Computed values

| compound | space group | system | method | remark | result |
|---|---|---|---|---|---|
| Ta₂N₃F | P2₁, #4 | - | r2SCAN | - | average volume per atom 11.1 Å3/atom |
| BaTe₃(001) covered by RbI(100) | - | - | r2SCAN+rVV10 | - | work of separation 0.167 J/m²; shortest distance across the interface 3.58 angstrom; interface dipole -0.301 eV |
| Sr/Cd₂SeTe(001) metal-semiconductor junction | - | - | r2SCAN with HSE06 band edges | this method failed a lab check: a barrier's change between two contacts on one III–V crystal; this method failed a lab check: a barrier's change between two nitrides or other such compounds on Si or Ge | n-type Schottky barrier -0.0897 eV; p-type Schottky barrier 1.19 eV |
| Ar(111)/hexagonal Si₃N₄(0001) junction | - | - | r2SCAN+rVV10 with HSE06 band edges | - | valence band discontinuity ΔE_v (positive if higher in Ar) -4.26 eV; conduction band discontinuity ΔE_c (positive if higher in Ar) 0.358 eV |
| amorphous Zr0.6Ca0.4O1.6 on 4H-SiC | - | - | r2SCAN with hybrid band edges | a learned potential made the glass; this method failed a lab check: barrier for electrons | conduction-band offset ΔE_c (barrier for electrons) 0.328 eV |
| SrV₂O₆(100) covered by MnPt(110) | - | - | r2SCAN+rVV10 | - | shortest distance across the interface 1.86 angstrom; interface dipole -1.94 eV |
| P-3m1 MgCl2(0001) on Pn-3m Cu2O(111) | - | - | r2SCAN+rVV10 with HSE06 band edges | - | valence band discontinuity ΔE_v (positive if higher in MgCl₂) -3.75 eV; conduction band discontinuity ΔE_c (positive if higher in MgCl₂) 1.30 eV |
| TaW₃C₄ | P6̄m2, #187 | - | r2SCAN | - | total magnetic moment per atom 0.00 μ_B/atom |
| Fm-3m NaCl(100) on P-43m Cu3TaSe4(110), fit 3 | - | - | r2SCAN+rVV10 | - | work of separation 0.382 J/m²; shortest distance across the interface 2.27 angstrom; interface dipole -1.29 eV |
| SnO₂(101) contacted by Ta₂Ni(110) | - | - | r2SCAN+rVV10 with HSE06 band edges | this method failed a lab check: a barrier's change between two metals on one substrate | n-type Schottky barrier -0.370 eV; p-type Schottky barrier 3.22 eV |
| PtGe(001) covered by Zr(0001), coincidence cell 3 | - | - | r2SCAN+rVV10 | - | work of separation 3.61 J/m²; shortest distance across the interface 2.62 angstrom; work function of Zr minus that of PtGe -0.407 eV |
| V(110) in contact with MgO(110) (rock salt structure) | - | - | r2SCAN+rVV10 | this method failed a lab check: a work of adhesion's change between two substrates | work of separation 3.02 J/m²; effective work of adhesion min(W_sep, 2γ_metal) 3.02 J/m²; equilibrium contact angle 88.1 ° |
| AlN(101̄0)/BP(100) junction | - | - | r2SCAN+rVV10 with HSE06 band edges | - | valence band discontinuity ΔE_v (positive if higher in AlN) -2.18 eV; conduction band discontinuity ΔE_c (positive if higher in AlN) 1.51 eV |
| NH4NaLi2Lu3Be2F17 | P31c | - | r2SCAN | - | volumetric mass density 4.71 g/cm3; energy above the convex hull of competing phases 66 meV atom⁻¹; cohesive energy (E_coh) 5.02 eV atom⁻¹ |
| Y₂IrTaO₇ | Imma, #74 | - | DD-RSH-CAM with spin-orbit coupling | - | computed minimum direct energy gap less the fundamental gap with the dielectric-dependent range-separated hybrid DD-RSH-CAM 0.53 eV |
| PrIr3Ga2 | P6/mmm | partner: Cu(111) | r2SCAN+rVV10 | - | DFT (r2SCAN+rVV10) work of adhesion to the copper (111) surface 2.90 J/m²; ratio of work of adhesion to work of cohesion for the interface with Cu(111) (DFT, r2SCAN+rVV10) 0.78 |
| P21/c MoO2(10-1) on R-3c LaAlO3(0001) | - | - | r2SCAN+rVV10 | this method failed a lab check: work of separation | work of separation 2.67 J/m² |
| Ba₃As₂O₈(011̄2) covered by SrF₂(110) | - | - | r2SCAN+rVV10 | - | work of separation 0.965 J/m²; shortest distance across the interface 2.37 angstrom; interface dipole -0.550 eV |
| Zr₄W₂GaB₁₀ | P6̄m2, #187 | - | r2SCAN | - | bulk modulus B 242 GPa |
| GaP(100) covered by La₂BiO₂(101) | - | - | r2SCAN+rVV10 | this method failed a lab check: work of separation | work of separation 1.12 J/m² |
| PtSi electrode on Al₂O₃ | - | - | r2SCAN with HSE06 band edges | a learned potential made the glass; doubtful | p-type Schottky barrier 3.88 eV |
| MgHg2ZnS4 | Pmn21 | - | r2SCAN | - | heat of formation -0.75 eV atom⁻¹ |
| ZnBe₃O₄ | Pmn2₁, #31 | - | r2SCAN | - | heat of formation -2.60 eV atom⁻¹ |
| MgBr₂(0001) covered by hexagonal Co(0001) | - | - | r2SCAN+rVV10 | this method failed a lab check: work of separation | work of separation 0.308 J/m² |